First-principles data

TaWO4 (Cm), ultrathin sheet, 2 monolayers by HISS (remark: doubtful) -> E_vac − E_F 7.83 eV